Simulation summary

## Zr-substituted perovskite BaTiO$_{3}$ (1 Zr on Ti sites per 8 formula units), zero-stress R3m structure, a$_{pc}$ ≤ b$_{pc}$ ≤ c$_{pc}$, single domain, fixed strain, T = 0 K
LDA results
remark: the same calculation in r2SCAN+rVV10 missed its lab check; seems to include a switch that may be irreversible; the cell is polar, so this may be a frozen ferroelectric's response
permittivity between fields of ±1 MV/cm (along c): 238
polarization induced by 1 MV/cm (along c, in the stiffer sense): 4.16 μC/cm²
energy density stored at 1 MV/cm (along c, in the stiffer sense): 1.99 J/cm³
polarization induced by 1 MV/cm (along c, in the softer sense): 37.79 μC/cm²
energy density stored at 1 MV/cm (along c, in the softer sense): 2.94 J/cm³

## anatase TiO$_{2}$ co-doped with 1 Er substituting for Ti and 1 interstitial H per 8 formula units, energetically most favorable arrangement found, stress-free cell (P1), referred to ideal anatase axes with a ≤ b, mechanically clamped single-domain response at 0 K
PBEsol results
remark: the same calculation in r2SCAN+rVV10 missed its lab check; functionals disagree on whether it's polar; the cell is polar, so this may be a frozen ferroelectric's response
permittivity between fields of ±1 MV/cm (along b): 79.3
polarization induced by 1 MV/cm (along b, in the stiffer sense): 5.63 μC/cm²
energy density stored at 1 MV/cm (along b, in the stiffer sense): 2.47 J/cm³
polarization induced by 1 MV/cm (along b, in the softer sense): 8.23 μC/cm²
energy density stored at 1 MV/cm (along b, in the softer sense): 3.07 J/cm³

## (La, Mo) co-doped rutile TiO$_{2}$ with 2 La and 1 Mo on Ti sites in 8 formula units, lowest-energy configuration found, relaxed to zero stress, space group P1, ideal rutile axes with a ≤ b, single domain at 0 K and constant strain
LDA results
remark: the same calculation in r2SCAN+rVV10 missed its lab check; the rutile cell is partly reconstructed; the cell is polar, so this may be a frozen ferroelectric's response; undoped rutile TiO2 comes out much too soft
permittivity between fields of ±1 MV/cm (along b): 34.7
polarization induced by 1 MV/cm (along b, in the stiffer sense): 2.96 μC/cm²
energy density stored at 1 MV/cm (along b, in the stiffer sense): 1.47 J/cm³
polarization induced by 1 MV/cm (along b, in the softer sense): 3.01 μC/cm²
energy density stored at 1 MV/cm (along b, in the softer sense): 1.49 J/cm³

## Hf-doped rutile TiO$_{2}$ (1 Hf replacing Ti in 8 formula units), (001) film at +2% biaxial strain, space group C2, the ideal rutile cell's axes a ≤ b, single domain at 0 K and fixed strain
r²SCAN+rVV10 with PBEsol's Born charges and ε∞ results
remark: this method missed its lab check; functionals disagree on how polar it is; the cell is polar, so this may be a frozen ferroelectric's response; undoped rutile TiO2 comes out much too soft
permittivity between fields of ±1 MV/cm (normal to the film): 181
polarization induced by 1 MV/cm (normal to the film): 15.94 μC/cm²
energy density stored at 1 MV/cm (normal to the film): 7.74 J/cm³

## TiO$_{2}$ in the rutile structure, (101) film strained 25% of the way to the lattice of RuO2, space group P21/c, the ideal rutile cell's axes, single domain at 0 K and fixed strain
LDA results
remark: the same calculation in r2SCAN+rVV10 missed its lab check; undoped rutile TiO2 comes out much too soft
permittivity between fields of ±1 MV/cm (normal to the film): 231
polarization induced by 1 MV/cm (normal to the film): 20.39 μC/cm²
energy density stored at 1 MV/cm (normal to the film): 9.28 J/cm³

## TiO$_{2}$ in the rutile structure, (100) film strained 50% of the way to the lattice of RhO2, space group Pnnm, the ideal rutile cell's axes, single domain at 0 K and fixed strain
LDA results
remark: the same calculation in r2SCAN+rVV10 missed its lab check; functionals disagree on whether it's polar; undoped rutile TiO2 comes out much too soft
permittivity between fields of ±1 MV/cm (normal to the film): 244
polarization induced by 1 MV/cm (normal to the film): 21.55 μC/cm²
energy density stored at 1 MV/cm (normal to the film): 9.06 J/cm³

## anatase TiO2, (112) film at -1% biaxial strain, space group C2/c, the ideal anatase cell's axes a ≤ b, single domain at 0 K and fixed strain
r²SCAN+rVV10 with PBEsol's Born charges and ε∞ results
remark: this method missed its lab check
permittivity between fields of ±1 MV/cm (normal to the film): 52.2
polarization induced by 1 MV/cm (normal to the film): 4.54 μC/cm²
energy density stored at 1 MV/cm (normal to the film): 2.26 J/cm³

## rutile TiO2 with 2 Al for Ti and 1 O vacancy in 8 formula units, lowest arrangement found, (110) film strained 50% of the way to the lattice of SnO2, space group P1, the ideal rutile cell's axes a ≤ b, single domain at 0 K and fixed strain
PBEsol results
remark: the same calculation in r2SCAN+rVV10 missed its lab check; functionals disagree on whether it's polar; the field probably drives it into or near another form; the cell is polar, so this may be a frozen ferroelectric's response; its symmetry isn't settled; undoped rutile TiO2 comes out much too soft
permittivity between fields of ±1 MV/cm (normal to the film): 129
polarization induced by 1 MV/cm (normal to the film, in the stiffer sense): 3.50 μC/cm²
energy density stored at 1 MV/cm (normal to the film, in the stiffer sense): 1.66 J/cm³

## perovskite phase of SrTiO$_{3}$, (111) layer, -0.5% equibiaxial strain, P$\bar{1}$ monodomain, pc axes a ≤ b ≤ c, constant-strain conditions at 0 K
r²SCAN+rVV10 with PBEsol's Born charges and ε∞ results
remark: this method missed its lab check; functionals disagree on whether it's polar; its symmetry isn't settled; omits the quantum motion that keeps real SrTiO3 non-polar
permittivity between fields of ±1 MV/cm (normal to the film): 272
polarization induced by 1 MV/cm (normal to the film): 23.97 μC/cm²
energy density stored at 1 MV/cm (normal to the film): 6.44 J/cm³

## Ca/F co-substituted anatase TiO$_{2}$ with 1 Ca on the Ti sublattice and 2 F on the O sublattice per 16 f.u., lowest-energy configuration found, relaxed to zero stress, space group P$\bar{4}$m2, parent anatase axes with a ≤ b, single domain at 0 K and constant strain
r²SCAN+rVV10 with PBEsol's Born charges and ε∞ results
remark: this method missed its lab check
permittivity between fields of ±1 MV/cm (along b): 48.1
polarization induced by 1 MV/cm (along b): 4.17 μC/cm²
energy density stored at 1 MV/cm (along b): 2.09 J/cm³

## anatase TiO$_{2}$ co-doped with 1 Sc substituting for Ti and 1 interstitial H per 8 formula units, lowest-energy ordering found, stress-free Cm structure, ideal anatase setting with a ≤ b, clamped single-domain response at 0 K
PBEsol results
remark: the same calculation in r2SCAN+rVV10 missed its lab check
permittivity between fields of ±1 MV/cm (along a): 58.6
polarization induced by 1 MV/cm (along a, in the stiffer sense): 5.02 μC/cm²
energy density stored at 1 MV/cm (along a, in the stiffer sense): 2.46 J/cm³
polarization induced by 1 MV/cm (along a, in the softer sense): 5.18 μC/cm²
energy density stored at 1 MV/cm (along a, in the softer sense): 2.57 J/cm³

## oxygen-deficient Al-doped rutile TiO$_{2}$ (2 Ti-site Al and 1 O vacancy in 16 f.u.), lowest arrangement found, (101) film strained 50% of the way to the lattice of RuO2, space group P1, the ideal rutile cell's axes, single domain at 0 K and fixed strain
r²SCAN+rVV10 with PBEsol's Born charges and ε∞ results
remark: this method missed its lab check; the rutile cell can't hold a distortion that may lower it; for one orientation of the dopants; the cell is polar, so this may be a frozen ferroelectric's response; undoped rutile TiO2 comes out much too soft
permittivity between fields of ±1 MV/cm (normal to the film): 181
polarization induced by 1 MV/cm (normal to the film, in the stiffer sense): 15.09 μC/cm²
energy density stored at 1 MV/cm (normal to the film, in the stiffer sense): 5.75 J/cm³